r²SCAN predicts that Co3 Cr2 Zn1 (space group P4/mmm) has a resistivity times mean free path along worst axis of 34.7 ×10⁻¹⁶ Ω m² and a spin polarisation of current of 24 %.
r²SCAN gives In1 Sn4 Sr2 (space group P2<sub>1</sub>/m) a resistivity times mean free path along worst axis of 60.5 ×10⁻¹⁶ Ω m².
r²SCAN predicts that Mg2 Ni1 Rh1 (space group P4/mmm) has a resistivity times mean free path along worst axis of 16.0 ×10⁻¹⁶ Ω m².
r2SCAN+U predicts that Cu2 O6 Rh1 Se1 (space group C2/c) has a resistivity times mean free path along worst axis of 115 ×10⁻¹⁶ Ω m² and a spin polarisation of current of -100 %.
r²SCAN gives In1 Ru2 Sc1 (space group P4/mmm) a resistivity times mean free path along worst axis of 9.72 ×10⁻¹⁶ Ω m² and a spin polarisation of current of 7 %.
r²SCAN gives Hf2Ir5Ge (space group Pbam) a resistivity times mean free path along worst axis of 52.8 ×10⁻¹⁶ Ω m².
r²SCAN predicts that B4 Ru4 Sc1 (space group I4<sub>1</sub>/acd) has a resistivity times mean free path along worst axis of 23.4 ×10⁻¹⁶ Ω m².
r²SCAN predicts that Ga1 Ir2 Mg1 Sc4 (space group R-3m) has a resistivity times mean free path along worst axis of 26.3 ×10⁻¹⁶ Ω m².
r²SCAN gives In1 Mn1 Sc2 (space group P4/mmm) a resistivity times mean free path along worst axis of 21.7 ×10⁻¹⁶ Ω m² and a spin polarisation of current of 36 %.
r²SCAN gives Co5 Ti6 Zn1 (space group Immm) a resistivity times mean free path along worst axis of 16.5 ×10⁻¹⁶ Ω m² and a spin polarisation of current of 46 %.
r²SCAN predicts that Ga2 Mg1 Y1 (space group P4/mmm) has a resistivity times mean free path along worst axis of 16.6 ×10⁻¹⁶ Ω m².
r²SCAN predicts that B1 Ba2 Pt6 Sn1 (space group R-3m) has a resistivity times mean free path along worst axis of 56.2 ×10⁻¹⁶ Ω m².
r²SCAN predicts that ErNb6Sn5 (space group R-3m) has a resistivity times mean free path along worst axis of 111 ×10⁻¹⁶ Ω m².
r²SCAN predicts that ZrTiRu (space group Cmcm) has a resistivity times mean free path along worst axis of 21.3 ×10⁻¹⁶ Ω m².
r²SCAN predicts that Sc3Zn3Ga2 (space group Cmcm) has a resistivity times mean free path along worst axis of 28.3 ×10⁻¹⁶ Ω m².
r²SCAN gives Ru1 Si2 Y1 (space group P2<sub>1</sub>/m) a resistivity times mean free path along worst axis of 29.0 ×10⁻¹⁶ Ω m².
r²SCAN gives Al2 Mn1 Ni1 Rh2 Ti2 (space group P-4m2) a resistivity times mean free path along worst axis of 21.3 ×10⁻¹⁶ Ω m² and a spin polarisation of current of 11 %.
r²SCAN predicts that Co1 Mo1 P2 (space group Pnma) has a resistivity times mean free path along worst axis of 39.5 ×10⁻¹⁶ Ω m².
r²SCAN predicts that Au4 Ba2 Ga1 In3 (space group P-4m2) has a resistivity times mean free path along worst axis of 31.7 ×10⁻¹⁶ Ω m².
r²SCAN predicts that Ba2 In1 O6 Zr1 (space group P4/mmm) has a resistivity times mean free path along worst axis of 31.4 ×10⁻¹⁶ Ω m² and a spin polarisation of current of -94 %.
r²SCAN predicts that B6 Ta2 V1 (space group P6/mmm) has a resistivity times mean free path along worst axis of 11.1 ×10⁻¹⁶ Ω m² and a spin polarisation of current of -35 %.
r²SCAN gives Hf1 V2 (space group I4/mmm) a resistivity times mean free path along worst axis of 16.0 ×10⁻¹⁶ Ω m².
r²SCAN predicts that Ca2 Co1 Ga4 Ge2 (space group I4/mmm) has a resistivity times mean free path along worst axis of 112 ×10⁻¹⁶ Ω m².
r²SCAN predicts that Al3 Ga1 Pt2 (space group Pmc2<sub>1</sub>) has a resistivity times mean free path along worst axis of 17.0 ×10⁻¹⁶ Ω m².